Computed values

dissociation of gaseous MoF4(OH)⁻ into MoF4 and OH⁻ by ωB97M-V//ωB97X-D3(BJ) (remark: not checked against measurements) → dissociation energy at 0 K 4.57 eV
the gas-phase dissociation RuO3F⁻ → RuO2F + O⁻ by ωB97M-V//ωB97X-D3(BJ) (remark: not checked against measurements; unsure, as CCSD(T) disagrees) → dissociation energy at 0 K 5.10 eV
gas-phase elimination of atomic chlorine from WO2Cl⁺ yielding WO2⁺ by ωB97M-V//ωB97X-D3(BJ) (remark: not checked against measurements) → dissociation energy at 0 K 4.09 eV
gas-phase dissociation Mo(iPrCp)2H2⁻ → Mo(iPrCp)H2⁻ + iPrCp by ωB97M-V//ωB97X-D3(BJ) (remark: not checked against measurements; the double hybrid and the other functionals disagree; a ground state's spin is unsure; the ion is at best metastable) → dissociation energy at 0 K 3.44 eV
gas-phase dissociation InH3⁺ (in loosely held pieces) → InH2⁺ + H by ωB97M-V//ωB97X-D3(BJ) (remark: not checked against measurements) → dissociation energy at 0 K 0.07 eV
gas-phase dissociation ZrMeCl⁺ → ZrMe⁺ + Cl by ωB97M-V//ωB97X-D3(BJ) (remark: not checked against measurements) → dissociation energy at 0 K 4.74 eV
reaction OsH⁻(g) → Os(g) + H⁻(g) by ωB97M-V//ωB97X-D3(BJ) (remark: not checked against measurements; a ground state's spin is unsure) → dissociation energy at 0 K 2.58 eV
gas-phase reaction AsH2(OH)⁻ → AsH2⁻ + OH by ωB97M-V//ωB97X-D3(BJ) (remark: not checked against measurements; more diffuse functions might bind the anion more; the ion is at best metastable) → dissociation energy at 0 K 1.61 eV
gas-phase dissociation BMe2(AsH3)⁺ → BMe2 + AsH3⁺ by ωB97M-V//ωB97X-D3(BJ) (remark: not checked against measurements) → dissociation energy at 0 K 4.88 eV
gas-phase dissociation pyrrolidine⁺ → NC4H8 + H⁺ by ωB97M-V//ωB97X-D3(BJ) (remark: not checked against measurements) → dissociation energy at 0 K 9.42 eV
dissociation of CS2⁻ into CS and S⁻ in the gas phase by ωB97M-V//ωB97X-D3(BJ) (remark: not checked against measurements) → dissociation energy at 0 K 2.89 eV
the gas-phase dissociation CBrI⁻ → CI⁻ + Br by ωB97M-V//ωB97X-D3(BJ) (remark: not checked against measurements) → dissociation energy at 0 K 2.99 eV
the gas-phase dissociation HfCl3(NiPr2)⁻ → HfCl2(NiPr2)⁻ + Cl by ωB97M-V//ωB97X-D3(BJ) (remark: not checked against measurements) → dissociation energy at 0 K 5.21 eV
dissociation of gaseous Ir(O2CH)2⁻ into Ir(O2CH) and O2CH⁻ by ωB97M-V//ωB97X-D3(BJ) (remark: not checked against measurements; a ground state's spin is unsure) → dissociation energy at 0 K 3.01 eV
gas-phase dissociation HMe-amd⁺ → CH3NC(CH3)NH⁺ (rearranged) + CH3, parent molecule: N,N'-dimethylacetamidine by ωB97M-V//ωB97X-D3(BJ) (remark: not checked against measurements) → dissociation energy at 0 K 1.83 eV
the gas-phase dissociation TiCpH3⁺ (rearranged) → TiH3 + Cp⁺ by ωB97M-V//ωB97X-D3(BJ) (remark: not checked against measurements; unsure, as CCSD(T) disagrees) → dissociation energy at 0 K 5.43 eV
gas-phase dissociation Rh(acac)(C2H4)2⁻ → Rh(C2H4)2 + acac⁻, acac: acetylacetonato by ωB97M-V//ωB97X-D3(BJ) (remark: not checked against measurements) → dissociation energy at 0 K 1.26 eV
gas-phase dissociation MoCpH(CO)⁺ → MoCp(CO) + H⁺ by ωB97M-V//ωB97X-D3(BJ) (remark: not checked against measurements; a ground state's spin is unsure) → dissociation energy at 0 K 9.55 eV
the gas-phase dissociation ZnEt2⁺ → ZnEt⁺ + C2H5 by ωB97M-V//ωB97X-D3(BJ) (remark: not checked against measurements) → dissociation energy at 0 K 1.59 eV
gas-phase dissociation MoHF5⁺ (rearranged) → MoHF4⁺ (rearranged) + F by ωB97M-V//ωB97X-D3(BJ) (remark: not checked against measurements; spin-contaminated; lacks the spin-orbit correction) → dissociation energy at 0 K 4.64 eV
gas-phase dissociation TiCpH⁻ → TiH + Cp⁻ by ωB97M-V//ωB97X-D3(BJ) (remark: not checked against measurements; a ground state's spin is unsure; more diffuse functions might bind the anion more) → dissociation energy at 0 K 2.76 eV
the gas-phase dissociation Co(SiCl3)(CO)4⁺ → Co(CO)4⁺ + SiCl3 by ωB97M-V//ωB97X-D3(BJ) (remark: not checked against measurements; the double hybrid and the other functionals disagree; a ground state's spin is unsure) → dissociation energy at 0 K 1.64 eV
gas-phase dissociation BH3(thf)⁺ → BH2(thf) + H⁺, thf: tetrahydrofuran by ωB97M-V//ωB97X-D3(BJ) (remark: not checked against measurements) → dissociation energy at 0 K 9.26 eV
dissociation of Sn(O)H⁻ into SnH and O⁻ in the gas phase by ωB97M-V//ωB97X-D3(BJ) (remark: not checked against measurements) → dissociation energy at 0 K 4.34 eV